Formula  System  Method  Remark  Initial-state ΔBE(O 1s) vs. the O mean in the defect-free film [eV]  O 1s binding energy shift in the initial-state approximation, relative to the same atom without the defect [eV]
gallium zinc oxide (amorphous, 5 Ga per 1 Zn)  O atom (neighbours Ga at 1.84 Å (which has 4 O), Ga at 1.85 Å (4 O), Ga at 1.92 Å (5 O); 3.8 Å from the defect) at interstitial H (charge -1; as H on metal; nearest metals Ga at 1.6 Å, Ga at 2.6 Å, Ga at 2.7 Å, Ga at 2.8 Å and Zn at 2.9 Å)  DFT-r2SCAN  not checked against measurements; a learned potential made the glass; usually not the lowest form at this charge; without the cell's charged background, about 0.2 eV higher per unit of positive charge; with the core hole its sign may differ  0.71  0.65